Formula  Symmetry  Functional  Mixing energy relative to TiO2 and SiO2 in the I41/amd structure [meV/atom]
TiSi3O8  #21  PW91  49.24
Ti3SiO8  #21  PW91  27.04